Computed values

YCu₄Al₂ (I4/mmm, #139); r2SCAN meta-GGA; optical reflectance for 589 nm light 51.72 %; 589 nm refractive index 2.841; k at 589 nm 2.964; 193 nm refractive index 1.141; k at 193 nm 1.962
Hg₆SeTe₅ (Pm, #6), neutral vacancy on the tellurium sublattice (V_Te) (site 2 of 5), 24-atom host supercell, chemical potentials taken from the elemental phases; r2SCAN meta-GGA; E_f 1.38 eV
Mg5Y (R32), neutral Mg-on-Y antisite, 24-atom cell, Mg-rich; HSE06 hybrid DFT (remark: doubtful: it includes the strain energy of another functional's geometry); E_f -0.03 eV
lead selenide (P6₃/mmc, #194), (101̄0) facet, 7.3 Å thick layer; HSE06 hybrid DFT; EA 4.07 eV; vs measured: PbSe (Fm-3m): electron affinity 4.2 eV